Computed values

- tetragonal Ba4Mn2As2Te3 (space group #139): r2SCAN+rVV10 volume 31 Å³ per atom
- Ag2PtMoTe6 (space group P-31m): r2SCAN+rVV10 volume 27 Å³ per atom